Simulation summary

Sr$_2$ZnS$_3$ (Pnma)
functional: derived from HSE06, and from the study of self-trapping (r²SCAN+rVV10, with the carrier's self-interaction removed), with any spin-orbit correction
calculated E$_g$ (incl. any SOC shift) − STH level depth: 2.84 eV

SrIn2O4 (Pnma)
functional: derived from HSE06, and from the study of self-trapping (r²SCAN, with the carrier's self-interaction removed), with any spin-orbit correction
calculated E$_g$ (incl. any SOC shift) − STH level depth: 2.10 eV

Mg$_3$SeS$_2$ (Cmc2$_1$)
functional: derived from HSE06, and from the study of self-trapping (r²SCAN, with the carrier's self-interaction removed), with any spin-orbit correction
calculated E$_g$ (incl. any SOC shift) − STH level depth: 2.33 eV

calcite-type ScBO3 (R-3c)
functional: derived from HSE06, and from the study of self-trapping (r²SCAN+rVV10, with the carrier's self-interaction removed), with any spin-orbit correction
calculated E$_g$ (incl. any SOC shift) − STH level depth: 4.43 eV

Mg$_3$HgS$_4$ (P-43m)
functional: derived from HSE06, and from the study of self-trapping (r²SCAN, with the carrier's self-interaction removed), with any spin-orbit correction
calculated E$_g$ (incl. any SOC shift) − STH level depth: 1.78 eV

Ga$_7$AlO$_{12}$ (P-1)
functional: derived from HSE06, and from the study of self-trapping (r²SCAN, with the carrier's self-interaction removed), with any spin-orbit correction
calculated E$_g$ (incl. any SOC shift) − STH level depth: 2.58 eV

witherite (BaCO$_3$)
functional: derived from HSE06, and from the study of self-trapping (r²SCAN+rVV10, with the carrier's self-interaction removed), with any spin-orbit correction
calculated E$_g$ (incl. any SOC shift) − STH level depth: 4.39 eV

CsHoZnSe3 (Cmcm)
functional: derived from HSE06, and from the study of self-trapping (r²SCAN, with the carrier's self-interaction removed), with any spin-orbit correction
remark: 4f levels left out
calculated E$_g$ (incl. any SOC shift) − STH level depth: 2.17 eV

K2TeO3 (P-3)
functional: derived from HSE06, and from the study of self-trapping (r²SCAN, with the carrier's self-interaction removed), with any spin-orbit correction
calculated E$_g$ (incl. any SOC shift) − STH level depth: 3.11 eV

tetragonal CaWO$_4$
functional: derived from HSE06, and from the study of self-trapping (r²SCAN, with the carrier's self-interaction removed), with any spin-orbit correction
calculated E$_g$ (incl. any SOC shift) − STH level depth: 4.14 eV

delafossite YCuO2 (R-3m)
functional: derived from HSE06, and from the study of self-trapping (r²SCAN, with the carrier's self-interaction removed), with any spin-orbit correction
calculated E$_g$ (incl. any SOC shift) − STH level depth: 3.31 eV

Na$_3$CuCl$_4$ (Pmn2$_1$)
functional: derived from HSE06, and from the study of self-trapping (r²SCAN, with the carrier's self-interaction removed), with any spin-orbit correction
calculated E$_g$ (incl. any SOC shift) − STH level depth: 2.47 eV

MgO (Fm-3m)
functional: derived from HSE06, and from the study of self-trapping (r²SCAN, with the carrier's self-interaction removed), with any spin-orbit correction
calculated E$_g$ (incl. any SOC shift) − STH level depth: 5.44 eV

ScIn(BO$_3$)$_2$ (R-3)
functional: derived from HSE06, and from the study of self-trapping (r²SCAN, with the carrier's self-interaction removed), with any spin-orbit correction
calculated E$_g$ (incl. any SOC shift) − STH level depth: 4.26 eV

Ca$_2$HoTaO$_6$ (P2$_1$/c)
functional: derived from HSE06, and from the study of self-trapping (r²SCAN, with the carrier's self-interaction removed), with any spin-orbit correction
remark: 4f levels left out
calculated E$_g$ (incl. any SOC shift) − STH level depth: 3.57 eV

Ho3SbO7 (Cmcm)
functional: derived from HSE06, and from the study of self-trapping (r²SCAN, with the carrier's self-interaction removed), with any spin-orbit correction
remark: 4f levels left out
calculated E$_g$ (incl. any SOC shift) − STH level depth: 2.89 eV

K10O3I4 (I4/mmm)
functional: derived from HSE06, and from the study of self-trapping (r²SCAN, with the carrier's self-interaction removed), with any spin-orbit correction
calculated E$_g$ (incl. any SOC shift) − STH level depth: 1.45 eV

minrecordite CaZn(CO$_3$)$_2$
functional: derived from HSE06, and from the study of self-trapping (r²SCAN, with the carrier's self-interaction removed), with any spin-orbit correction
calculated E$_g$ (incl. any SOC shift) − STH level depth: 4.23 eV

Te$_3$SeO$_8$ (P-1)
functional: derived from HSE06, and from the study of self-trapping (r²SCAN+rVV10, with the carrier's self-interaction removed), with any spin-orbit correction
calculated E$_g$ (incl. any SOC shift) − STH level depth: 2.43 eV

xenotime-type LuAsO$_4$
functional: derived from HSE06, and from the study of self-trapping (r²SCAN, with the carrier's self-interaction removed), with any spin-orbit correction
calculated E$_g$ (incl. any SOC shift) − STH level depth: 4.18 eV

BiNbO$_4$ (Pnna)
functional: derived from HSE06, and from the study of self-trapping (r²SCAN, with the carrier's self-interaction removed), with any spin-orbit correction
calculated E$_g$ (incl. any SOC shift) − STH level depth: 2.74 eV

ErO(NO₃) (Aem2, No. 39)
functional: derived from HSE06, and from the study of self-trapping (r²SCAN+rVV10, with the carrier's self-interaction removed), with any spin-orbit correction
remark: 4f levels left out
calculated E$_g$ (incl. any SOC shift) − STH level depth: 2.33 eV

K2Pt(CN)6 (P-31m)
functional: derived from HSE06, and from the study of self-trapping (r²SCAN+rVV10, with the carrier's self-interaction removed), with any spin-orbit correction
calculated E$_g$ (incl. any SOC shift) − STH level depth: 6.38 eV

Li$_2$Ti$_4$O$_9$ (P-3c1)
functional: derived from HSE06, and from the study of self-trapping (r²SCAN, with the carrier's self-interaction removed), with any spin-orbit correction
calculated E$_g$ (incl. any SOC shift) − STH level depth: 2.99 eV

Ba$_2$ZrTiO$_6$ (Fm-3m)
functional: derived from HSE06, and from the study of self-trapping (r²SCAN, with the carrier's self-interaction removed), with any spin-orbit correction
calculated E$_g$ (incl. any SOC shift) − STH level depth: 2.71 eV

MgGa$_2$SiN$_4$ (Pmn2$_1$)
functional: derived from HSE06, and from the study of self-trapping (r²SCAN, with the carrier's self-interaction removed), with any spin-orbit correction
calculated E$_g$ (incl. any SOC shift) − STH level depth: 3.74 eV

ZnAlON (Pca21)
functional: derived from HSE06, and from the study of self-trapping (r²SCAN, with the carrier's self-interaction removed), with any spin-orbit correction
calculated E$_g$ (incl. any SOC shift) − STH level depth: 2.85 eV

In4SeS5 (Pmmn)
functional: derived from HSE06, and from the study of self-trapping (r²SCAN+rVV10, with the carrier's self-interaction removed), with any spin-orbit correction
calculated E$_g$ (incl. any SOC shift) − STH level depth: 0.44 eV

MgAlON (R3m)
functional: derived from HSE06, and from the study of self-trapping (r²SCAN+rVV10, with the carrier's self-interaction removed), with any spin-orbit correction
calculated E$_g$ (incl. any SOC shift) − STH level depth: 3.31 eV

tetragonal SnF$_2$
functional: derived from HSE06+D3, and from the study of self-trapping (r²SCAN, with the carrier's self-interaction removed), with any spin-orbit correction
calculated E$_g$ (incl. any SOC shift) − STH level depth: 1.78 eV

SnGe2O6 (Ibam)
functional: derived from HSE06, and from the study of self-trapping (r²SCAN, with the carrier's self-interaction removed), with any spin-orbit correction
calculated E$_g$ (incl. any SOC shift) − STH level depth: 2.37 eV

PrPO4 (I41/amd)
functional: derived from HSE06, and from the study of self-trapping (r²SCAN, with the carrier's self-interaction removed), with any spin-orbit correction
remark: 4f levels left out
calculated E$_g$ (incl. any SOC shift) − STH level depth: 5.58 eV